Computed values

Crystal  Space group  System  Functional  Remark  Result
AgSn$_{2}$  Fm-3m, no. 225  -  r²SCAN  doubtful  near-Fermi-level density of states (DOS, window half-width ≈ 0.2 eV) 0.494 states/eV per atom; mean carrier speed at the Fermi energy 10.96 10⁵ m/s
LaO$_{9}$Sc$_{5}$  Cm, no. 8  uniaxial strain ∥ [010]: -2.4%, transverse dimensions constant  PBEsol  -  E$_{strain}$ 6.356 meV/atom; σ$_{uniaxial}$ (tensile > 0) -7.369 GPa
LiS$_{8}$  P-1, no. 2  at 6 GPa  rVV10  -  maximum first-shell S–neighbour separation r$_{max}$ 1.922 Å; (V − V$_{0}$)/V$_{0}$ -14.44 %
Mg$_{4}$STe$_{3}$  Cm, no. 8  (001) biaxial strain, ε = +1%  PBEsol  -  cell volume per atom 30.5 Å³ per atom
Be$_{2}$CdHgSe$_{4}$  I-4, no. 82  -  HSE06  -  calculated E$_{gap}$ 2.23 eV
IO$_{4}$Y$_{3}$  P4/mmm, no. 123  -  LAK  doubtful: it includes the strain energy of another functional's geometry  formation energy -3.49 eV/atom
GeNi  P6$_{3}$/mmc, no. 194  in the NiSn lattice  r²SCAN  -  lowest zone-center optical phonon frequency (negative if imaginary) 78.57 1/cm
CaGe2P2  C2/m  -  rVV10  -  near-Fermi-level density of states (DOS, window half-width ≈ 0.4 eV) 0.096 states/eV per atom
CaYS2  P4/mmm  -  LDA  -  elastic stiffness constant C$_{13}$ 22.19 GPa; elastic stiffness constant C$_{33}$ 227.5 GPa; elastic stiffness constant C$_{44}$ 39.10 GPa; VRH Poisson's ratio 0.239; longitudinal wave velocity of the polycrystalline aggregate 6.494 km/s; polycrystalline transverse sound velocity 3.801 km/s
MoRuV$_{2}$  Fm-3m, no. 225  -  optB86b-vdW  doubtful  mean carrier speed at the Fermi energy 2.988 10⁵ m/s
Cl$_{6}$LiMo  R-3, no. 148  -  PBEsol  -  B$_{0}$ 18 GPa
LaSeAt  R-3m  -  r2SCAN+D3(BJ)  -  frequency of the highest optical mode at Γ in the computed cell 179.4 1/cm